First-principles data

- MnCoP8 (C2/c, #15): PBEsol mean atomic volume 14.3 Å³ per atom
- half-Heusler NaMgP (F-43m, #216): r2SCAN mean atomic volume 21.1 Å³ per atom